Simulation summary

Calculations on the carbon interstitial (C_i) in Gd2Si2O7 in P21/c with DFT-r2SCAN (remark: with one O atom pushed out of its site) yield a relaxation volume Ω_rel of an interstitial carbon atom of 10.9 Å^3.

With DFT-r2SCAN, we obtain for interstitial C in LaIrO3 in Pnma a relaxation volume Ω_rel of an interstitial carbon atom of 13.5 Å^3 and a change in total magnetization of the cell upon insertion of one C atom of 0.00 Bohr magnetons.

Calculations on the carbon interstitial (C_i) in ordered Ge0.5Si0.5S2 in I-4 with DFT-r2SCAN (remark: with one S atom pushed out of its site) yield a relaxation volume Ω_rel of an interstitial carbon atom of 10.3 Å^3.

With DFT-r2SCAN, we obtain for the carbon interstitial (C_i) in Ca2Ga3 in Fdd2 a relaxation volume Ω_rel of an interstitial carbon atom of 8.8 Å^3 and a change in total magnetization of the cell upon insertion of one C atom of 0.00 Bohr magnetons.

Calculations on interstitial C in monoclinic tridymite (SiO2) in Cc with DFT-r2SCAN (remark: with one O atom pushed out of its site) yield a relaxation volume Ω_rel of an interstitial carbon atom of 15.3 Å^3.

With BEEF-vdW, we obtain for interstitial C in Cu3Sn in Pmmn a relaxation volume Ω_rel of an interstitial carbon atom of 17.6 Å^3 and a change in total magnetization of the cell upon insertion of one C atom of 0.00 Bohr magnetons.

With DFT-r2SCAN, we obtain for the carbon interstitial (C_i) in Ca2NiPtP2 in Pmc21 a relaxation volume Ω_rel of an interstitial carbon atom of 14.7 Å^3 and a change in total magnetization of the cell upon insertion of one C atom of 0.00 Bohr magnetons.

With DFT-r2SCAN, we obtain for interstitial C in Ta3W in Immm a relaxation volume Ω_rel of an interstitial carbon atom of 7.4 Å^3 and a change in total magnetization of the cell upon insertion of one C atom of 0.00 Bohr magnetons.

Calculations on the carbon interstitial (C_i) in HoY3Fe4Ge8O28 in P1 with r2SCAN+U (remark: 4f moments left out) yield a relaxation volume Ω_rel of an interstitial carbon atom of 43.6 Å^3 and a change in total magnetization of the cell upon insertion of one C atom of 0.00 Bohr magnetons.

Calculations on the carbon interstitial (C_i) in Mn2FeGe3 in Cmmm with DFT-r2SCAN yield a relaxation volume Ω_rel of an interstitial carbon atom of 8.2 Å^3 and a change in total magnetization of the cell upon insertion of one C atom of -0.10 Bohr magnetons.

With DFT-r2SCAN, we obtain for the carbon interstitial (C_i) in Pt2Cu in Pnma a relaxation volume Ω_rel of an interstitial carbon atom of 8.9 Å^3 and a change in total magnetization of the cell upon insertion of one C atom of 0.00 Bohr magnetons.

With DFT-r2SCAN, we obtain for the carbon interstitial (C_i) in Ti7SiN8 in Fm-3m a relaxation volume Ω_rel of an interstitial carbon atom of 13.7 Å^3 and a change in total magnetization of the cell upon insertion of one C atom of 0.00 Bohr magnetons.

Calculations on the carbon interstitial (C_i) in MgRu2O6 in P42/mnm with DFT-r2SCAN yield a relaxation volume Ω_rel of an interstitial carbon atom of 7.1 Å^3 and a change in total magnetization of the cell upon insertion of one C atom of 0.87 Bohr magnetons.

With DFT-r2SCAN, we obtain for interstitial carbon (C_i) in Hf3C2O in C2/m a relaxation volume Ω_rel of an interstitial carbon atom of 12.6 Å^3 and a change in total magnetization of the cell upon insertion of one C atom of 0.00 Bohr magnetons.

With DFT-r2SCAN, we obtain for the carbon interstitial (C_i) in MnGeN2 in Pna21 a relaxation volume Ω_rel of an interstitial carbon atom of 8.3 Å^3 and a change in total magnetization of the cell upon insertion of one C atom of 0.00 Bohr magnetons.

Calculations on interstitial C in In2Al4O9 in P-3c1 with DFT-r2SCAN yield a relaxation volume Ω_rel of an interstitial carbon atom of 20.5 Å^3 and a change in total magnetization of the cell upon insertion of one C atom of 0.00 Bohr magnetons.

Calculations on the carbon interstitial (C_i) in ScSi3 in Cmcm with DFT-r2SCAN (remark: with one Si atom pushed out of its site) yield a relaxation volume Ω_rel of an interstitial carbon atom of 0.0 Å^3.

Calculations on the carbon interstitial (C_i) in Sr6Cu3N5 in P42mc with DFT-r2SCAN yield a relaxation volume Ω_rel of an interstitial carbon atom of 18.7 Å^3 and a change in total magnetization of the cell upon insertion of one C atom of 1.54 Bohr magnetons.